r2SCAN meta-GGA predicts that α-NaAlH₄ has a bulk modulus B of 21 GPa.
r2SCAN meta-GGA gives orthorhombic yttrium sulfide Y₂S₃ (Pnma) a bulk modulus B of 83 GPa.
r2SCAN meta-GGA gives orthorhombic tantalum iron arsenide TaFeAs (Pnma) a bulk modulus B of 158 GPa.
r²SCAN+rVV10 gives rhombohedral ordered Mg₀.₅Zn₀.₅Te₀.₅Se₀.₅ (R3m) a bulk modulus B of 51 GPa.